At the EAM (force field) level, TiTa2Mo in F-43m shows a frequency of the lowest Γ-point optical mode (negative values denote imaginary frequencies) of 138.5 cm-1. At the PET-OMAD-S (machine-learned potential) level, orthorhombic Ga2CuBa in Cmcm shows a frequency of the lowest Γ-point optical mode (negative values denote imaginary frequencies) of 55.43 cm-1. At the rVV10 level, triclinic C34H20F4O2 in P-1 (at 6 GPa) (remark: doubtful: the cell isn't fully relaxed) shows a frequency of the lowest Γ-point optical mode (negative values denote imaginary frequencies) of 73.36 cm-1. According to r²SCAN, cubic Cu5U in F-43m has a frequency of the lowest Γ-point optical mode (negative values denote imaginary frequencies) of 102.5 cm-1. According to SevenNet-l3i5 (machine-learned potential), Pb2ZrSnO6 in P4/mmm has a frequency of the lowest Γ-point optical mode (negative values denote imaginary frequencies) of -117.5 cm-1. According to PET-MAD-S 1.6 (machine-learned potential), tetragonal BiAg2LiSe4 in I-4 has a frequency of the lowest Γ-point optical mode (negative values denote imaginary frequencies) of 14.62 cm-1. At the PET-OMat-S (machine-learned potential) level, tetragonal AlRu5Nb4 in P4/mmm shows a frequency of the lowest Γ-point optical mode (negative values denote imaginary frequencies) of -30.67 cm-1. At the r2SCAN+D3(BJ) level, CH7F5N6O2S in P-1 shows a frequency of the lowest Γ-point optical mode (negative values denote imaginary frequencies) of 39.59 cm-1. At the MACE-MPA-0 (machine-learned potential) level, tetragonal RuMnLaBaO6 in I-4 shows a frequency of the lowest Γ-point optical mode (negative values denote imaginary frequencies) of -97.39 cm-1. At the MACE-MPA-0+D3(BJ) (machine-learned potential) level, triclinic HgGe2O5 in P-1 shows a frequency of the lowest Γ-point optical mode (negative values denote imaginary frequencies) of 38.32 cm-1. According to PBEsol, tetragonal TiZrCa2O6 in P4/mmm has a frequency of the lowest Γ-point optical mode (negative values denote imaginary frequencies) of -216.0 cm-1, a mean clamped-ion dielectric constant of 5.356, an absorption edge at α = 10 μm⁻¹ of 3.324 eV, an optical reflectivity at a wavelength of 589 nm of 18.61 %, a 589 nm refractive index of 2.517 and a k (589 nm) of 0.001. According to SevenNet-0 (machine-learned potential), Li2CaPH in Cmcm has a frequency of the lowest Γ-point optical mode (negative values denote imaginary frequencies) of -397.6 cm-1. According to r²SCAN, orthorhombic Hg2BeSSe2 in Cmc21 has a frequency of the lowest Γ-point optical mode (negative values denote imaginary frequencies) of 26.11 cm-1. According to MEAM (force field), cubic Pd7Fe in Fm-3m has a frequency of the lowest Γ-point optical mode (negative values denote imaginary frequencies) of 94.29 cm-1. According to PBEsol, tetragonal Os2YGe2 in I4/mmm has a frequency of the lowest Γ-point optical mode (negative values denote imaginary frequencies) of 83.14 cm-1. According to r²SCAN, tetragonal Sn4SSe2Te in P4/mmm has a frequency of the lowest Γ-point optical mode (negative values denote imaginary frequencies) of -107.8 cm-1.